Computed values

Calculations on interstitial Co in anatase TiO2 (I41/amd) (in the lowest form on its migration path) with DFT-HSE06 (remark: a rival form or path lies close; the supercell may bias an open shell's anisotropy; not checked against measurements) yield a minimum principal component of the elastic dipole tensor, charge state +3, Fermi level at the valence band maximum (positive for expansion) of 11.2 eV, a second-largest principal value of the elastic dipole tensor Pij at q = +3 with the Fermi level at the valence band edge (positive sign for expansion) of 15.4 eV and a highest elastic dipole principal value for the defect with charge +3, Fermi level at the top of the valence band (expansion positive) of 16.2 eV.
With DD-r2SCAN, we obtain for a substitutional vanadium impurity at the La site in hexagonal La2O3 (global-minimum configuration found for each charge state) (remark: the supercell may bias an open shell's anisotropy; not checked against measurements) a minimum principal component of the elastic dipole tensor, charge state +1, Fermi level at the valence band maximum (positive for expansion) of -8.8 eV, a second-largest principal value of the elastic dipole tensor Pij at q = +1 with the Fermi level at the valence band edge (positive sign for expansion) of -7.9 eV and a highest elastic dipole principal value for the defect with charge +1, Fermi level at the top of the valence band (expansion positive) of 3.1 eV.
Calculations on an O vacancy next to a substitutional F impurity at the O site (V(O)–F(O)) in sapphire (Al2O3) (global-minimum configuration found for each charge state) with DFT-HSE06 (remark: not checked against measurements) yield a minimum principal component of the elastic dipole tensor, charge state -1, Fermi level at the valence band maximum (positive for expansion) of 5.8 eV, a second-largest principal value of the elastic dipole tensor Pij at q = -1 with the Fermi level at the valence band edge (positive sign for expansion) of 11.0 eV and a highest elastic dipole principal value for the defect with charge -1, Fermi level at the top of the valence band (expansion positive) of 25.5 eV.
With DFT-PBEsol, we obtain for a single vacancy next to a substitutional Ta dopant (V(Cu)–Ta(Cu)) in fcc Cu (most stable configuration on the diffusion path) (remark: a rival form or path lies close; this method missed its lab check) a minimum principal component of the elastic dipole tensor (positive = expansive) of 0.1 eV, an intermediate eigenvalue of the elastic dipole tensor (positive for lattice expansion) of 3.1 eV and a largest eigenvalue of the defect force-dipole tensor (positive when the defect expands the lattice) of 4.4 eV.
With DFT-HSE06, we obtain for a substitutional C impurity at the N site (C(N)) in sinoite (Si2N2O) (global-minimum configuration found for each charge state) (remark: not checked against measurements) a minimum principal component of the elastic dipole tensor, charge state +1, Fermi level at the valence band maximum (positive for expansion) of -0.1 eV, a second-largest principal value of the elastic dipole tensor Pij at q = +1 with the Fermi level at the valence band edge (positive sign for expansion) of 1.6 eV and a highest elastic dipole principal value for the defect with charge +1, Fermi level at the top of the valence band (expansion positive) of 5.6 eV.
Calculations on a Zr vacancy next to an O vacancy (V(Zr)–V(O)) in ordered Hf0.5Zr0.5O2 (#7) (ordered phase of the alloy, minimum-energy defect configuration at each q) with DFT-r2SCAN (remark: not checked against measurements) yield a minimum principal component of the elastic dipole tensor, charge state -4, Fermi level at the valence band maximum (positive for expansion) of 0.9 eV, a second-largest principal value of the elastic dipole tensor Pij at q = -4 with the Fermi level at the valence band edge (positive sign for expansion) of 16.1 eV and a highest elastic dipole principal value for the defect with charge -4, Fermi level at the top of the valence band (expansion positive) of 17.7 eV.
Calculations on a Ga vacancy next to a substitutional In impurity at the Ga site (V(Ga)–In(Ga)) in wurtzite GaN (most stable configuration on the diffusion path) with DFT-r2SCAN (remark: a rival form or path lies close; not checked against measurements) yield a minimum principal component of the elastic dipole tensor, charge state -3, Fermi level at the valence band maximum (positive for expansion) of 11.5 eV, a second-largest principal value of the elastic dipole tensor Pij at q = -3 with the Fermi level at the valence band edge (positive sign for expansion) of 12.0 eV and a highest elastic dipole principal value for the defect with charge -3, Fermi level at the top of the valence band (expansion positive) of 18.4 eV.
With DFT-r2SCAN, we obtain for a single vacancy next to a substitutional C dopant (V(Si)–C(Si)) in Si-I (most stable configuration on the diffusion path) (remark: a rival form or path lies close; this method missed its lab check) a minimum principal component of the elastic dipole tensor, charge state -1, Fermi level at the valence band maximum (positive for expansion) of -34.2 eV, a second-largest principal value of the elastic dipole tensor Pij at q = -1 with the Fermi level at the valence band edge (positive sign for expansion) of -18.3 eV and a highest elastic dipole principal value for the defect with charge -1, Fermi level at the top of the valence band (expansion positive) of -4.3 eV.
With DFT-r2SCAN, we obtain for a substitutional Se impurity at the C site (Se(C)) in 4H-SiC (global-minimum configuration found for each charge state) (remark: not checked against measurements) a minimum principal component of the elastic dipole tensor, charge state +1, Fermi level at the valence band maximum (positive for expansion) of 16.3 eV, a second-largest principal value of the elastic dipole tensor Pij at q = +1 with the Fermi level at the valence band edge (positive sign for expansion) of 21.3 eV and a highest elastic dipole principal value for the defect with charge +1, Fermi level at the top of the valence band (expansion positive) of 22.6 eV.
With DFT-r2SCAN, we obtain for Cr on Mo's site in alpha-MoSi2 (I4/mmm) (remark: not checked against measurements) a minimum principal component of the elastic dipole tensor (positive = expansive) of -6.8 eV, an intermediate eigenvalue of the elastic dipole tensor (positive for lattice expansion) of -5.9 eV and a largest eigenvalue of the defect force-dipole tensor (positive when the defect expands the lattice) of -5.9 eV.
Calculations on interstitial Rh in β-Si3N4 (P63/m) (in its lowest form at each charge) with DFT-HSE06 (remark: the supercell may bias an open shell's anisotropy; not checked against measurements) yield a lowest eigenvalue of the elastic dipole tensor in charge state 0 (positive for lattice expansion) of 0.9 eV, a second-largest principal component of the elastic dipole tensor for charge state 0 (positive if the defect expands the lattice) of 6.4 eV and a highest principal component of the elastic dipole tensor, P_max (charge state 0, positive for expansion of the host) of 7.3 eV.
Calculations on interstitial P in alpha-quartz SiO2 (P3221) (in the lowest form on its migration path) with DFT-r2SCAN (remark: a rival form or path lies close; not checked against measurements) yield a minimum principal component of the elastic dipole tensor, charge state -1, Fermi level at the valence band maximum (positive for expansion) of 2.9 eV, a second-largest principal value of the elastic dipole tensor Pij at q = -1 with the Fermi level at the valence band edge (positive sign for expansion) of 11.2 eV and a highest elastic dipole principal value for the defect with charge -1, Fermi level at the top of the valence band (expansion positive) of 15.4 eV.